DFT results

We ran hybrid DFT (HSE06) on CdBrI in P-4m2 (on the lattice of HgBrI) and found that its calculated direct gap Eg,dir is 2.922 eV.